Simulation summary

Task: estimate the PBEsol result for Co2Ag2SiGe3 in Pm (remark: doubtful: the cell and its end members may not have kept one structure).
Answer: mixing energy relative to CoAgSi2 and CoAgGe2 in the Pmc21 structure -3.812 meV per atom

Task: estimate the HSE06@PBE result for a (110) slab of thortveitite-type Cd2As2O7 in C2/m (thickness t = 10.9 Å).
Answer: IP 8.6 eV

Task: estimate the PBEsol result for a (100) slab of ThCu2Ge2 in I4/mmm (thickness t = 8.3 Å).
Answer: electron work function 4.1 eV

Task: estimate the PBEsol result for the (11-20) surface of Ga2AlN3 in P3m1 (6.3 Å film).
Answer: average nearest-neighbor distance ⟨d_NN⟩ 1.858 Å, slab thickness between the outermost nuclei 4.868 Å and shortest nearest-neighbor distance 1.797 Å

Q: What does PBEsol give for O_i⁰ in CSi3 in Pm (24-atom supercell, C-rich conditions)?
A: The ΔE_f is -3.3 eV.

Q: What does PBE give for a sheet of WMo2S6?
A: The IP is 5.8 eV.

Q: What does RPBE give for a (100) slab of NaAlSi in P4/nmm (thickness t = 16.4 Å)?
A: The electron work function is 3.3 eV.

Task: estimate the PBE result for a (10-10) slab of InAlO3 in P6_3/mmc (thickness t = 11.3 Å) (remark: doubtful: it includes the strain energy of another functional's geometry).
Answer: surface energy per unit area 0.9 J/m^2